Calculated properties

[DFT-PBEsol] dimerized Si(100)-(2×1) slab with one Si–NH2 and one Si–H bond per dimer (all Si–NH2 on the same side of the row), band of the bend of SiH bonded to three Si (4 modes per cell) at the reacting site after the step N-H* + MoO2Cl2 → N-MoO2Cl* + HCl, cell area 1.2 nm² (remark: not checked against measurements; the product may have lower forms; rough, from few k-points): infrared intensity (per cell, summed over both in-plane directions) = 1100 km/mol
[DFT-PBEsol] α-cristobalite SiO2(101) with a single-silanol density of 4.9 nm⁻², band of the O-H stretch of weakly hydrogen-bonded OH bonded to Si (one mode per cell) at the reacting site after the step O-H* + SiMe2(NMe2)2 → O-SiMe(NMe2)2* + CH4, cell area 1.6 nm² (remark: not checked against measurements; the product may have lower forms; rough, from few k-points): infrared intensity (per cell, summed over both in-plane directions) = 360 km/mol